A substitutional Tc impurity at the Al site in wurtzite aluminum nitride (charge +1, spin 1/2, about Cs symmetry) was studied in DD-PBE0 on HSE06 geometries, where its integrated spin density summed over all Al sites equals 0.05 electrons, its integrated spin density summed over all N sites equals 0.16 electrons and its integrated spin density summed over all Tc sites equals 0.80 electrons.